According to DFT (LDA), TaNiAl<sub>2</sub> (space group I-4m2) ([110] axis strained by +3%, remaining dimensions unchanged) has a density of states N(E) averaged over approximately E<sub>F</sub> ± 0.2 eV of 0.764 states/eV per atom, an average band velocity magnitude at E<sub>F</sub> of 3.142 10⁵ m/s and an energy relative to the unstrained structure of 11.63 meV atom⁻¹.